Calculated properties

formula; symmetry; case; theory; remark; result
interstitial C near SiO2 on the (0001) and (000-1) faces of 4H-SiC; -; 0.6 Å into the amorphous SiO2 from interface 2, the C face, (000-1), of 4H-SiC against SiO2, bonded to 1 C + 2 O at charge +2, bonded to 1 C + 1 H + 1 O + 1 Si at charge -2; hybrid DFT (HSE06); "one site in one model; this method missed its lab check"; isotropic C-13 hyperfine coupling of the atom with the largest spin density, charge state -1 33.0 MHz
amorphous InGaO_x (In/Ga = 3/1); -; "O atom (bonded to 3 In and 1 Ga; 3.85 Å from the defect) at interstitial H (charge -1; as H on metal; nearest metals Ga at 1.5 Å, Ga at 3.0 Å, In at 3.0 Å, Ga at 3.1 Å and Ga at 3.2 Å)"; HSE06 on r2SCAN geometries; "such values missed their lab check; a learned potential made the glass; usually not the lowest form at this charge"; ¹⁷O QCC (C_Q) -2.04 MHz
Ru(C2H5)Cp adsorbed on Ru(0001); -; -; r2SCAN+rVV10//rev-vdW-DF2; the same calculation in rev-vdW-DF2 missed its lab check; formation energy relative to Ru(s), CH4(g) and H2(g) 6.75 eV
unsupported 6-cation-layer HfO2 (101) slab cleaved from the tetragonal P42/nmc phase; -; indexed on a 3.6 × 3.6 × 5.2 Å cell, bare, doped with 1 La for Hf and 1 interstitial H per 45 Å² cell, dopants in the outermost cation layer; r2SCAN+rVV10; "not checked against measurements; the doped film is only metastable"; "dopant formation energy with H2O and hexagonal La2O3 as sources and monoclinic HfO2 as sink -2.503 eV per La; doping-induced shift of the dopant-side vacuum level relative to the far-side vacuum level -1.29 eV"
Al–Mo pair (neutral atoms, isolated); -; Φ = V/V_C, with V_C the bare-nucleus Coulomb repulsion, lowest electronic state found; scalar-relativistic r2SCAN; not checked against measurements; "screening function φ(1.1 Å) 0.00933; screening function φ(1.2 Å) 0.00661; screening function φ(1.3 Å) 0.00461; screening function φ(1.4 Å) 0.00320; screening function φ(1.5 Å) 0.00219; screening function φ(1.6 Å) 0.00147"
Si-I; -; Au_Si–F_i pair, charge 0, spin 1, about Cs symmetry, nucleus: Si with 4 Si at 2.36 Å, 3.72 Å from the atom with the most spin, mean of 2 alike; hybrid DFT (HSE06); "the ground state is unsure; the isotropic part lacks core polarization"; "²⁹Si principal hyperfine coupling constant (smallest in magnitude) -6.79 MHz; ²⁹Si A-tensor principal component of second-largest magnitude -7.05 MHz; largest-magnitude principal component of A(²⁹Si) -11.0 MHz"
AlNi; Pm-3m, #221; N_i, minimum-energy position, for NH3 decomposing to dissolved N and free H2; RPBE on rescaled r2SCAN geometries; not checked against measurements; "E_sol (no ZPE) 2.67 eV; solution energy including r2SCAN zero-point energy 2.26 eV"
cubic GaP; -; Cu_Ga, 1×10²⁰ cm⁻³ of defects in the -2 charge state, neglecting phonon-carrier scattering; r2SCAN + T-matrix and Boltzmann transport; "this method missed its lab check on dopants that give free carriers; the defect's scattering is probably a little low; the change in the bonds probably reaches beyond the atoms calculated"; "average defect scattering rate of 0.5 THz phonons from the force-constant difference alone 0.0026 ns⁻¹; average defect scattering rate of 1 THz phonons from the force-constant difference alone 0.046 ns⁻¹; average defect scattering rate of 1.5 THz phonons from the force-constant difference alone 0.29 ns⁻¹; average defect scattering rate of 2 THz phonons from the force-constant difference alone 1.4 ns⁻¹; average defect scattering rate of 3 THz phonons from the force-constant difference alone 13 ns⁻¹"